Sr<sub>7</sub>Ge<sub>5</sub>N<sub>4</sub> (space group P2<sub>1</sub>/m)
functional: r²SCAN+rVV10
ratio of the highest to the middle plasma frequency: 8.2